Calculations on HfCl4 adsorbed on a full inhibitor layer of trimethoxy(propyl)silane (bound by Si(nPr)(OMe)3 → SiC5H13O2* + CH3O*; 1.3 per nm²), less one molecule per cell, on clean C54-TiSi2(001) surface (1.57 nm² supercell) with r2SCAN+rVV10 (remark: the slab has a lower form) yield a shortest distance from the molecule's Cl to the surface's Ti of 2.45 Å, a shortest distance from the molecule's Hf to the surface's Si of 2.60 Å, a precursor Hf height above the top non-hydrogen atom of the undisturbed layer of -1.5 Å and a Bader charge of the adsorbate of -0.95 e. Calculations on MoCl5 adsorbed on a full inhibitor layer of butanethiol (bound by BuSH + OH* → C4H9S* + H2O; 2.7 per nm²), less one molecule per cell, on OH-terminated amorphous TiO2 (4.1 OH nm⁻²) (1.46 nm² supercell) with r2SCAN+rVV10 (remark: one patch of a glass that a learned potential made) yield a shortest distance from the molecule's Cl to the surface's Ti of 2.38 Å, a shortest Mo–S distance between the molecule and an inhibitor (Mo in the molecule, S in the inhibitor) of 2.37 Å, a precursor Mo height above the top non-hydrogen atom of the undisturbed layer of -0.2 Å and a Bader charge of the adsorbate of -0.41 e.